- monoclinic zirconia, niobium–oxygen complex (Nb(Zr)–O(i)), charge 0, spin 1/2, about C1 symmetry, nucleus: Zr with 8 O at 2.07 to 2.36 Å, 2.12 Å from the atom with the most spin: r²SCAN on HSE06 geometries (remark: this charge is never the stable one; the isotropic part is numerically unsure by about 3 MHz; the isotropic part lacks core polarization; in a test radical the isotropic part was over 25% off the all-electron value) isotropic ⁹¹Zr hyperfine coupling a 14.3 MHz